Q: What does DFT-r2SCAN give for MgCu₅ in P6/mmm?
A: The ρ(300 K) is 7.1 μΩ·cm.

Task: estimate the DFT-PBEsol result for Ba₃SiS₄O in R3m.
Answer: atomic volume 27.0 Å³/atom

Q: What does vdW-DF3-opt1 give for ordered Hf₁.₅Zr₀.₅NS in P3m1 (remark: doubtful: it includes the strain energy of another functional's geometry)?
A: The formation enthalpy is -1.81 eV atom⁻¹.

Task: estimate the r2SCAN+D3(BJ) result for zirconium disulfide in P6₃mc (+1% uniaxial strain along [11-20]).
Answer: calculated lowest direct bandgap 1.752 eV

Task: estimate the HSE06+BSE result for LuCuO2 in P63/mmc (-0.5% biaxial strain in the (10-10) plane) (remark: doubtful).
Answer: binding energy Eb of the lowest-energy direct exciton 0.836 eV and refractive index at 589 nm including excitonic effects 2.358

Q: What does DFT-PBEsol give for Ac₄SeS₃Br₄ in I4̄2m?
A: The electron band mass is 0.57 mₑ.

As measured, Bi2Se3 (tetradymite, R-3m) has a band gap of 0.27 eV (298 K).
Q: What does HSE06+D3(BJ) give for Bi2Se3 in P-3m1?
A: The calculated lowest direct bandgap is 0.778 eV.

Task: estimate the PET-OMat-S (machine-learned potential) result for La₂AgNiSb₂ in P6̄m2.
Answer: atomic volume 25.5 Å³/atom

Task: estimate the MS0 result for CsMg₄As₃ in P4/mmm.
Answer: formation enthalpy -0.73 eV atom⁻¹

Q: What does DFT (LDA) give for ordered PtGe₀.₅Si₀.₅ in Fm3̄m?
A: The density of states within about 0.2 eV of the Fermi energy is 0.366 states/eV per atom and the mean carrier speed at the Fermi energy is 9.175 10⁵ m/s.

Q: What does DFT-r2SCAN give for KAgF₂ in P6₃/mmc (-1.5% biaxial strain in the (11-20) plane)?
A: The atomic volume is 16.2 Å³/atom.

Task: estimate the DFT-PBEsol result for Fr₂MnI₂Cl₄ in I4/mmm (+1% biaxial strain in the (001) plane).
Answer: atomic volume 32.6 Å³/atom